Calculated properties

crystal	space group	functional	enthalpy of formation [eV per atom]
copper iron selenide (CuFeSe2)	#111	OFR2	-0.30